Calculated properties

compound & symmetry & method & density of states within about 0.4 eV of the Fermi level [states/eV per atom] & highest zone-centre vibration of the computed cell [cm⁻¹] & energy of mixing from Zr2Ge and Zr2Sn in the P4/nmm structure [meV/atom] \\
\hline
tetragonal ordered Zr$_{2}$Sn$_{0.75}$Ge$_{0.25}$ & I4mm & DFT (PBEsol) & 0.775 & 240.3 & 15.12 \\